Calculated properties

Q: What does GGA-PBEsol give for the band of the bend of OH bonded to Si (mixed with the Si-O stretch of OH bonded to Si; the higher in wavenumber of 2 such; one mode per cell) at the reacting site before the step O-HfCl3* + iPrOH → O-HfCl2(OiPr)* + HCl (earlier: HfCl4 binds at O-H and loses Cl as HCl) on (101) surface of α-cristobalite SiO2 with 4.9 Q³ silanols/nm² (1.6 nm² cell) (remark: not checked against measurements)?
A: The surface-normal component of the infrared intensity per cell is 57 km/mol.

Q: What does GGA-PBEsol give for the band of the O-H stretch of weakly hydrogen-bonded OH bonded to two Al (the higher in wavenumber of 2 such; one mode per cell) at the reacting site before the step O-SiMe3* + Al2Me6 → O-Al2Me5* + SiMe4 (earlier: SiMe3(NMe2) binds at O-H and loses NMe2 as HNMe2) on hydroxylated α-Al2O3(0001), with 15.3 bridging OH per nm² (1.4 nm² cell) (remark: not checked against measurements; rough, from few k-points)?
A: The total in-plane IR intensity per cell (both components added) is 19 km/mol.

Task: estimate the HSE result for Li on Al's site in ScAl7N8 (Cm) (an ordered alloy, on the 2a site with 4 N neighbours at a mean 1.91 Å) (remark: a lower state may be missing).
Answer: E_ZPL (electron capture, initial charge -1) 3.63 eV, relaxation energy E_rel (electron capture, initial charge -1) 0.74 eV, mean phonon energy Eph for capture of an electron by the -1 charge state 73 meV, lower bound on the Huang–Rhys factor S for electron capture in charge state -1 10.1, classical energy barrier to non-radiative electron capture by the defect in charge state -1 2.85 eV and PL peak position for radiative electron capture by the -1 charge state 2.89 eV

Q: What does PBEsol at r2SCAN's lattice give for a carbon–silicon defect pair (C_N–Si_Al) in aluminum nitride (charge +1, Cs symmetry)?
A: The C-Si bond distance at the defect site is 1.821 Å and the mean separation of the defect's silicon atom from 3 neighbouring nitrogen atoms is 1.787 Å.

Q: What does r²SCAN give for Ti on Hf's site next to interstitial F in monoclinic HfO2 (P21/c) (charge -1, atom: F with 3 Hf at 2.18 to 2.35 Å and 6 O at 2.26 to 2.59 Å, part of the defect)?
A: The ground-state partial charge on fluorine from Bader analysis is -0.80 e.

Task: estimate the r2SCAN+rVV10 result for the etch step I(g) → I (on its neighbour Si and a further Si), with the surface's Si-Si parted (the first reaction of I• near the Si-Si back bond of (*Si)2(*SiH)SiI) on Si(100)-(2×1) surface with every surface dimer terminated by one H per atom (1.18 nm² cell).
Answer: d_Si-I (new bond, product) 3.07 Å

Task: estimate the r2SCAN+rVV10 result for a surface Ge atom (bonded to 3 Si, and to C of the adsorbate; 0.5 Å below the adsorbate-free surface's top heavy atom) beside intact adsorbed RuCp2 on adsorbate-free (100) surface of Si0.5Ge0.5 with p(2×2)-ordered tilted dimers (coverage 0.82 per nm²) (remark: one random arrangement of the alloy; partly dissociated, with a bond stretched by over 18%).
Answer: shortest Ge–Si bond 2.37 Å, d_max(Ge–Si) 2.43 Å and d(Ge–C_ads) 2.02 Å

Q: What does r²SCAN give for an In atom (bonded to 5 O; to 6 O without the defect; 2.57 Å from the defect) at an O vacancy holding one H (charge -1; as H on metal; the missing O was bonded to 2 In and 2 Zn; nearest metals Zn at 1.8 Å, Zn at 2.0 Å, In at 2.1 Å, In at 2.6 Å and Zn at 3.8 Å) in amorphous InGaZnO4 (remark: not checked against measurements; a learned potential made the glass; it may ionize in a larger cell; metals trap two of the electrons, and in HSE06 such forms are almost never as stable as charge +1; without the cell's charged background, about 0.2 eV higher per unit of positive charge; with the core hole its sign may differ)?
A: The initial-state contribution to the In 1s binding energy shift from the average over In atoms in the defect-free film is -0.17 eV and the In 1s binding energy shift without final-state effects, relative to the same atom in the absence of the defect is 0.41 eV.

Task: estimate the r²SCAN result for Ru_i in amorphous MgAl2O4 (charge +1, mean over cells) (remark: not checked against measurements; a learned potential made the glass; a lower path may be missing).
Answer: barrier for 10 Å migration out of its deepest site 2.21 eV

Q: What does r2SCAN ΔSCF on r2SCAN+rVV10 geometries give for a C atom (in C6H18HfN3; bonded to 3 H and N; one of 6 alike) of the adsorbed product of the step N-H* + Hf(NMe2)4 → N-Hf(NMe2)3* + HNMe2 on TiN(111), with a full layer of NH in the places of the next N (coverage 1.08 per nm²) (remark: not checked against measurements; an idealized termination; the product may have lower forms)?
A: The initial-state part of the C 1s shift (relative to C bonded to 3 H and N in gaseous Hf(NMe2)4, a mean over 8 such atoms, after adding the adsorbate-free surface's work function) is -1.10 eV.

Task: estimate the PBEsol on HSE06 geometries result for a fluorine–indium defect pair (F_N–In_Ga) in gallium nitride (charge +1, spin 1/2, about Cs symmetry, nucleus: In with 3 N at 2.12 Å, part of the defect and with the most spin) (remark: this charge is never the stable one).
Answer: CQ(¹¹⁵In) 269 MHz and net unpaired spin inside the atomic Voronoi polyhedron 0.272 electrons

Task: estimate the r²SCAN result for an interstitial bromine atom in tantalum (Im-3m, cubic) (most stable site, Br next to 6 Ta).
Answer: nearest Br–Ta separation 2.34 Å and d(Br–nearest ideal Ta site) 1.65 Å

Q: What does harmonic transition-state theory on optB88-vdW//rev-vdW-DF2 give for the AlFI3* → AlI3* + F* step on Al-terminated D0₂₃-ZrAl3(110) (remark: the same calculation in rev-vdW-DF2 missed its lab check on barriers; DFT didn't follow the whole path)?
A: The log10 of the forward rate constant in s⁻¹ at 200 °C is 5.2, the log10 of the forward rate constant in s⁻¹ at 300 °C is 6.6, the log10 of the forward rate constant in s⁻¹ at 400 °C is 7.5 and the log10 of the reverse rate constant in s⁻¹ at 300 °C, per site at unit coverages is 1.0.

Task: estimate the ωB97M-V//r2SCAN+rVV10 result for the reaction Zr* + F* + Zn(C2H5)2(g) → Zr(C2H5)* + ZnF(C2H5)(g) at a top Zr atom (originally bonded to 6 F) on glassy ZrF4 (1.39 nm² cell) (remark: not checked against measurements; one site of one small amorphous model).
Answer: ΔE_rxn for the ligand-uptake step 1.08 eV

Q: What does harmonic transition-state theory on rev-vdW-DF2 give for the elementary step Ti(CH3)Cl3(ads) + SiCl3(ads) → Ti(CH3)Cl2(ads) + SiCl4(ads) on Si-terminated C49 TiSi2(021) (a < c < b axis setting) (remark: this method missed its lab check on barriers; the surface itself rearranges; the path may rise further; only an estimate, as no saddle converged; further bonds break past the saddle)?
A: The log10 of the reverse rate constant in s⁻¹ at 300 °C, per site at unit coverages is 10.4.

Q: What does r2SCAN+rVV10 give for the reaction BaI* + F* + HI(g) → BaI2* + HF(g) at a top Ba atom (originally bonded to 7 F) on BaF2(111) facet (1.48 nm² cell) (remark: not checked against measurements; a state may be metastable)?
A: The ΔE_rxn for the ligand-uptake step is -0.18 eV.

Task: estimate the collision theory for hard spheres 5 Å across result for the gas-phase reaction between ReCl5 and SiH2 yielding the insertion product Re(SiH2Cl)Cl4 (remark: not checked against measurements; no saddle was found, and the real rate may be far lower; may be far slower at low pressure).
Answer: decadic logarithm of an upper limit on the reaction rate constant in cm³ per molecule per second at 100 °C in the high-pressure limit -9.4, decadic logarithm of an upper limit on the reaction rate constant in cm³ per molecule per second at 200 °C in the high-pressure limit -9.3, decadic logarithm of an upper limit on the reaction rate constant in cm³ per molecule per second at 300 °C in the high-pressure limit -9.3 and decadic logarithm of an upper limit on the reaction rate constant in cm³ per molecule per second at 400 °C in the high-pressure limit -9.2

Q: What does PBE0-D3(BJ)/SMD//B3LYP-D4 give for HF-mediated Si–O bond scission in the SiO2 model cluster SiF3-OSiH3 in water (6 further explicit waters, etchant at 1 mol/L, associative path) (remark: this method missed its lab check; no saddle was found, so a constrained structure stands in for it)?
A: The ΔG‡(TS1) vs. separated reactants (Si–F formation, 25 °C) is 34.6 kJ mol⁻¹.

Q: What does r2SCAN+rVV10 give for SnSSe (S-Sn-Se from the top) on SnS2 in the AbC BcA stacking (sites lettered from the bottom, anions in capitals, strained to a common lattice) (remark: not checked against measurements)?
A: The Ev(Γ) vs. top-surface vacuum level is -6.545 eV, the proportion of the valence-band-edge state localised in layer 1 from the bottom is 0.00 %, the proportion of the valence-band-edge state localised in layer 2 from the bottom is 100 %, the CBM at M vs. vacuum (top surface) is -5.632 eV, the layer 1 contribution to the CBM (layers counted from the bottom) is 74 % and the layer 2 contribution to the CBM (layers counted from the bottom) is 26 %.

Q: What does HSE give for rhodium substituting for magnesium in ordered Mg0.5Zn0.5Se (P-4m2, tetragonal) (an ordered alloy) (remark: a charge may not be stable)?
A: The highest stable charge state is 2 e.

Q: What does r2SCAN on r2SCAN+rVV10 geometries give for a C atom (in C2H6Al; bonded to 3 H and Al; one of 2 alike) of the adsorbed product of the step AlMe3 → AlMe2* + Me* on clean Al(111) surface (coverage 0.91 per nm²) (remark: the product may have lower forms)?
A: The Bader effective charge of carbon in the ground state is -0.74 e, the Bader charge of C with the core hole (hole charge included) is -1.37 e and the increase in the adsorbate's Bader electron population with the core hole (an overestimate of the charge transfer) is 0.74.

Task: estimate the ωB97X-D3(BJ) result for the gas-phase ligand exchange Pt(MeCp)(CH3)3 + TiCl4 → Pt(MeCp)(CH3)2Cl + Ti(CH3)Cl3.
Answer: activation entropy at 298 K and 1 bar relative to the separated reactants on the singlet surface -197.8 J/(mol K) and ΔZPE‡ (singlet, relative to separated reactants) 2.6 kJ mol⁻¹

Q: What does HSE06 on r2SCAN+rVV10 geometries give for wurtzite-structure GaN containing 16.7 at.% zinc and 16.7 at.% titanium relative to total cations ((0001) film at -2% biaxial strain, one quasi-random Ga32Zn8Ti8N48 cell, uniform polarization reversal through the layered hexagonal structure)?
A: The calculated electronic band gap (at the transition state) is 2.41 eV.

Q: What does r2SCAN-D4//ωB97X-D3(BJ) give for the gas-phase abstraction Ru(CH2CHCH2)2(cod) + H → Ru(cyclo[CH2CH2CHCHCH2CHCHCH])(CH2CHCH2)2 + H2 (cod: 1,5-cyclooctadiene) (remark: the same calculation in ωB97M-V missed its lab check on transition metals' reaction enthalpies)?
A: The 298 K reaction enthalpy is -43.8 kJ mol⁻¹.